DFT (PBEsol) gives LiCuO₂ in R3̄m, No. 166 a calculated min. direct gap of 0.49 eV. DFT (r2SCAN) predicts that Sm₃CSb in Pm3̄m, No. 221 has an E_f of -0.71 eV per atom. r2SCAN+rVV10 gives rubidium lead trichloride in Amm2, No. 38 a net magnetization of 0.00 μB per atom. DFT (r2SCAN) predicts that sodium perchlorate in I4₁/a, No. 88 (no spin) has an E_f of -0.62 eV per atom. In the lab, NaClO4 (Cmcm) shows a formation enthalpy of -383.3 kJ/mol, or -0.6621 eV/atom (298 K). DFT (r2SCAN) gives Li4Mo3O8 in R3m a G of 88 GPa and a Young's modulus E of 219 GPa. DFT (r2SCAN) predicts that Hf5Ga4Pb in Cmcm has a crystallographic density Dx of 11.74 g cm⁻³, a signed distance to the hull of all other phases (positive above) of 73 meV per atom, a cohesive energy of 5.04 eV per atom and a DOS at EF of 0.48 per eV per atom. r2SCAN+rVV10 gives WNBr3 in P-421m an E_f of -0.48 eV per atom. DFT (r2SCAN) gives TiTa₃B₂N₂ in Amm2, No. 38 an E_f of -1.16 eV per atom. r2SCAN+rVV10 gives Zr₂NBr₂ in P3̄m1, No. 164 an E_f of -1.70 eV per atom. DFT (PBE) gives Sr2SbF7 in C2/c a volume per atom of 16.9 A^3/atom. DFT (r2SCAN) predicts that Ti₂TcBe in Fm3̄m, No. 225 has a G of 68 GPa and a Young's modulus E of 179 GPa. r2SCAN+U gives CuMn₂F₆ in P2, No. 3 a net magnetization of 1.00 μB per atom.